r2SCAN+rVV10 predicts that beta-magnesium chloride in P-3m1 has a m_e* in the ab plane of 0.36 m_e and an electron effective mass m_e* along the c direction of 0.45 m_e.